Crystal & System & Theory & Remark & Result \\
\hline
H interstitial near the m-ZrO$_{2}$(001)/a-SiO$_{2}$ interface & at a depth of 4.7 Å from interface 1 in m-ZrO$_{2}$, coordination 1 O at q = +1, 3 Zr at q = -1 & TASK & one site in one model; a metastable level in HSE06; the H stays a proton, with its electrons on the stack's own atoms; the same calculation in HSE06 missed its lab check & ε(+1/0) − E$_{VBM}$ (monoclinic ZrO$_{2}$) 4.64 eV; ε(0/-1) − E$_{VBM}$ (monoclinic ZrO$_{2}$) 2.38 eV \\
EtCp adsorbed on Ir(111) & - & rev-vdW-DF2 & - & net Bader charge of the adsorbate -0.08 e; change in work function due to adsorption of one adsorbate per 1.03 nm² -1.29 eV; highest adsorbate normal-mode frequency (harmonic approximation) 3093 cm-1 \\